compound & symmetry & case & method & substitution energy [eV] \\
\hline
BaIn$_{2}$Ir$_{4}$Sn$_{4}$ & I$\bar{4}$2m, tetragonal & Pb on the Sn site, 1 in 12 & PET-OMat-S (machine-learned potential) & 0.76 \\